- [Cr(HO<sub>2</sub>)(OH)(H<sub>2</sub>O)<sub>4</sub>]⁺(aq), octahedral, quartet, ligand bound by 1 O, protonated at O; ligand, in any protonation state: peroxide: B3LYP-D4/C-PCM with no outer waters Cr–O bond distance to the ligand 1.891 Å, Cr–O distance to the hydroxido ligand 1.892 Å, shortest chromium–water bond length 2.041 Å, maximum Cr–O(water) bond length 2.091 Å
- [Cr(HO<sub>2</sub>)<sub>2</sub>(H<sub>2</sub>O)<sub>4</sub>]⁺(aq), octahedral, quartet, ligand bound by 2 O, protonated at O ×2; ligand, in any protonation state: peroxide: B3LYP-D4/C-PCM with no outer waters Cr–O bond distance to the ligand 1.906 Å, shortest chromium–water bond length 2.043 Å, maximum Cr–O(water) bond length 2.079 Å